Simulation summary

1. fluorine-passivated α-Al2O3(0001) with 10.2 fluorine atoms per nm², ligand transfer F* + Ga(CH3)3 → CH3* + GaF(CH3)2, which hands CH3 to a top Al atom (originally bonded to 2 O and 2 F), simulation cell with a 1.37 nm² cross-section parallel to the surface: RPBE//r²SCAN+rVV10 (remark: not checked against measurements; a ligand has nearly transferred in the adsorbed state; the starting site has a lower form) adsorption energy of the reactant in the initial state, negative when bound 0.05 eV
2. otherwise H-covered 4H-SiC(0001), reaction H(g) + Cl* → HCl(g) (abstraction by a radical) at a surface Si atom, a neighbouring Si bears H, 0.98 nm² cell: ωB97M-V//r²SCAN+rVV10 (remark: not checked against measurements) ΔE_ads before reaction (negative if bound) 0.03 eV, net reaction energy including product desorption, from separated reactants to separated products 0.48 eV, energy of the adsorbed products relative to the separated reactants, before desorption 0.34 eV, energy cost of desorbing the gaseous product from the surface 0.14 eV